DFT results

* Al/Ta co-substituted rutile TiO2 (1 Al and 1 Ta per 8 f.u., each replacing one Ti), lowest arrangement found, (001) film at -2% biaxial strain, space group Cm, the ideal rutile cell's axes a ≤ b: DFT-PBEsol (remark: the same calculation in r2SCAN+rVV10 missed its lab check; the cell is polar, so this may be a frozen ferroelectric's response; r2SCAN+rVV10 missed a lab check of how strain shifts anatase's soft mode; undoped rutile TiO2 comes out much too soft) soft phonon frequency for polarization along a 98 cm⁻¹, frequency of the soft mode polarized along b 98 cm⁻¹, soft-mode frequency (E ∥ c) 134 cm⁻¹, soft-mode fraction of the ionic dielectric constant along a 0.10, ratio of the soft-mode dielectric strength to the ionic permittivity along b 0.10, soft-mode dielectric strength normalised to the sum over all polar phonons (E ∥ c) 0.13
* (110) SrO/BaO superlattice in the rock-salt structure, 3 and 1 cation planes in turn, stress-free, space group Pmmm, pseudocubic axes a ≤ b: DFT-PBEsol (remark: the same calculation in r2SCAN+rVV10 missed its lab check) soft phonon frequency for polarization along a 61 cm⁻¹, frequency of the soft mode polarized along b 61 cm⁻¹, soft-mode frequency (E ∥ c) 136 cm⁻¹, soft-mode fraction of the ionic dielectric constant along a 0.33, ratio of the soft-mode dielectric strength to the ionic permittivity along b 0.33, soft-mode dielectric strength normalised to the sum over all polar phonons (E ∥ c) 0.74
* perovskite SrTiO3 with 1 Ti for Sr and 1 Sr vacancy in 8 formula units, lowest arrangement found, stress-free, space group Pm, pseudocubic axes a ≤ b ≤ c: DFT (LDA) (remark: the same calculation in r2SCAN+rVV10 missed its lab check; functionals give different space groups; the cell is polar, so this may be a frozen ferroelectric's response; omits the quantum motion that keeps real SrTiO3 non-polar) soft phonon frequency for polarization along a 67 cm⁻¹, frequency of the soft mode polarized along b 185 cm⁻¹, soft-mode frequency (E ∥ c) 89 cm⁻¹, soft-mode fraction of the ionic dielectric constant along a 0.74, ratio of the soft-mode dielectric strength to the ionic permittivity along b 0.13, soft-mode dielectric strength normalised to the sum over all polar phonons (E ∥ c) 0.12
* rutile TiO2 with 2 Y_Ti and 1 V_O per 8-f.u. cell, lowest arrangement found, (110) film at -2% biaxial strain, space group P1, the ideal rutile cell's axes a ≤ b: DFT (LDA) (remark: the same calculation in r2SCAN+rVV10 missed its lab check; for one orientation of the dopants; the cell is polar, so this may be a frozen ferroelectric's response; r2SCAN+rVV10 missed a lab check of how strain shifts anatase's soft mode; undoped rutile TiO2 comes out much too soft) soft phonon frequency for polarization along a 31 cm⁻¹, frequency of the soft mode polarized along b 263 cm⁻¹, soft-mode frequency (E ∥ c) 61 cm⁻¹, soft-mode fraction of the ionic dielectric constant along a 0.26, ratio of the soft-mode dielectric strength to the ionic permittivity along b 0.12, soft-mode dielectric strength normalised to the sum over all polar phonons (E ∥ c) 0.11
* rs-MgO, (111) film at +2% biaxial strain, space group R-3m, pseudocubic axes a ≤ b ≤ c: DFT-PBEsol (remark: the same calculation in r2SCAN+rVV10 missed its lab check; r2SCAN+rVV10 missed a lab check of how strain shifts anatase's soft mode) soft phonon frequency for polarization along a 359 cm⁻¹, frequency of the soft mode polarized along b 359 cm⁻¹, soft-mode frequency (E ∥ c) 359 cm⁻¹, soft-mode fraction of the ionic dielectric constant along a 0.33, ratio of the soft-mode dielectric strength to the ionic permittivity along b 0.33, soft-mode dielectric strength normalised to the sum over all polar phonons (E ∥ c) 0.33
* BaSnO3 with the perovskite structure, (001) film at -3% biaxial strain, space group I4/mcm, pseudocubic axes a ≤ b: DFT-PBEsol (remark: the same calculation in r2SCAN+rVV10 missed its lab check; r2SCAN+rVV10 missed a lab check of how strain shifts anatase's soft mode) soft phonon frequency for polarization along a 141 cm⁻¹, frequency of the soft mode polarized along b 141 cm⁻¹, soft-mode frequency (E ∥ c) 209 cm⁻¹, soft-mode fraction of the ionic dielectric constant along a 0.22, ratio of the soft-mode dielectric strength to the ionic permittivity along b 0.22, soft-mode dielectric strength normalised to the sum over all polar phonons (E ∥ c) 0.89
* rutile TiO2 with 1 Al for Ti and 1 interstitial H in 8 formula units, lowest arrangement found, (110) film clamped to the lattice of RuO2, space group P1, the ideal rutile cell's axes a ≤ b: DFT-PBEsol (remark: the same calculation in r2SCAN+rVV10 missed its lab check; the cell is polar, so this may be a frozen ferroelectric's response; r2SCAN+rVV10 missed a lab check of how strain shifts anatase's soft mode; undoped rutile TiO2 comes out much too soft) soft phonon frequency for polarization along a 54 cm⁻¹, frequency of the soft mode polarized along b 54 cm⁻¹, soft-mode frequency (E ∥ c) 54 cm⁻¹, soft-mode fraction of the ionic dielectric constant along a 0.16, ratio of the soft-mode dielectric strength to the ionic permittivity along b 0.21, soft-mode dielectric strength normalised to the sum over all polar phonons (E ∥ c) 0.26
* rutile-type TiO2 with 1 Ga and 1 V substituted on the Ti sublattice per 8-formula-unit cell, lowest arrangement found, stress-free, space group P1, the ideal rutile cell's axes a ≤ b: DFT (LDA) (remark: the same calculation in r2SCAN+rVV10 missed its lab check; the cell is polar, so this may be a frozen ferroelectric's response; undoped rutile TiO2 comes out much too soft) soft phonon frequency for polarization along a 84 cm⁻¹, frequency of the soft mode polarized along b 84 cm⁻¹, soft-mode frequency (E ∥ c) 199 cm⁻¹, soft-mode fraction of the ionic dielectric constant along a 0.13, ratio of the soft-mode dielectric strength to the ionic permittivity along b 0.24, soft-mode dielectric strength normalised to the sum over all polar phonons (E ∥ c) 0.41
* rutile TiO2 with 2 Sc_Ti and 1 V_O per 8-f.u. cell, lowest arrangement found, (110) film clamped to the lattice of MoO2, space group Cm, the ideal rutile cell's axes a ≤ b: r2SCAN+rVV10 (remark: this method missed its lab check; for one orientation of the dopants; r2SCAN+rVV10 missed a lab check of how strain shifts anatase's soft mode; undoped rutile TiO2 comes out much too soft) soft phonon frequency for polarization along a 174 cm⁻¹, frequency of the soft mode polarized along b 174 cm⁻¹, soft-mode frequency (E ∥ c) 353 cm⁻¹, soft-mode fraction of the ionic dielectric constant along a 0.40, ratio of the soft-mode dielectric strength to the ionic permittivity along b 0.42, soft-mode dielectric strength normalised to the sum over all polar phonons (E ∥ c) 0.47
* rutile TiO2, (100) film strained 25% of the way to the lattice of IrO2, space group P42nm, the ideal rutile cell's axes: DFT-PBEsol (remark: the same calculation in r2SCAN+rVV10 missed its lab check; functionals disagree on whether it's polar; the cell is polar, so this may be a frozen ferroelectric's response; r2SCAN+rVV10 missed a lab check of how strain shifts anatase's soft mode; undoped rutile TiO2 comes out much too soft) soft phonon frequency for polarization along a 119 cm⁻¹, frequency of the soft mode polarized along b 121 cm⁻¹, soft-mode frequency (E ∥ c) 133 cm⁻¹, soft-mode fraction of the ionic dielectric constant along a 0.98, ratio of the soft-mode dielectric strength to the ionic permittivity along b 0.98, soft-mode dielectric strength normalised to the sum over all polar phonons (E ∥ c) 1
* Zn-doped anatase TiO2 with 1 Zn substituting for Ti and 1 oxygen vacancy per 8 formula units, lowest arrangement found, stress-free, space group Cm, the ideal anatase cell's axes a ≤ b: r2SCAN+rVV10 (remark: this method missed its lab check; the cell is polar, so this may be a frozen ferroelectric's response) soft phonon frequency for polarization along a 176 cm⁻¹, frequency of the soft mode polarized along b 47 cm⁻¹, soft-mode frequency (E ∥ c) 280 cm⁻¹, soft-mode fraction of the ionic dielectric constant along a 0.18, ratio of the soft-mode dielectric strength to the ionic permittivity along b 0.12, soft-mode dielectric strength normalised to the sum over all polar phonons (E ∥ c) 0.14
* SrTiO3 with the perovskite structure, (001) film at -1% biaxial strain, space group I4cm, pseudocubic axes a ≤ b: DFT (LDA) (remark: the same calculation in r2SCAN+rVV10 missed its lab check; functionals disagree on how polar it is; the cell is polar, so this may be a frozen ferroelectric's response; r2SCAN+rVV10 missed a lab check of how strain shifts anatase's soft mode; omits the quantum motion that keeps real SrTiO3 non-polar) soft phonon frequency for polarization along a 113 cm⁻¹, frequency of the soft mode polarized along b 112 cm⁻¹, soft-mode frequency (E ∥ c) 61 cm⁻¹, soft-mode fraction of the ionic dielectric constant along a 0.95, ratio of the soft-mode dielectric strength to the ionic permittivity along b 0.96, soft-mode dielectric strength normalised to the sum over all polar phonons (E ∥ c) 1